Simulation summary

PBE0 with 15% exact exchange predicts that Th4TiGe4MoN14 [No. 81] (share: 15) has an E_g (PBE0, α = 15%) of 2.93 eV.